Simulation summary

We ran r2SCAN on HSE06 geometries on N at the O position neighboring Ti at the In position in bixbyite indium oxide [Ia-3, #206] (charge +1, spin 1/2, on the In site with 6 O at a mean 2.19 Å, about C1 symmetry, nucleus: In with 5 O at 2.14 to 2.22 Å and 1 N at 2.21 Å, 2.21 Å from the atom with the most spin) (remark: this charge is never the stable one) and found that its quadrupole coupling eQVzz/h of ¹¹⁵In is 112 MHz and its net spin on the atom (in its Voronoi cell) is -0.006 electrons.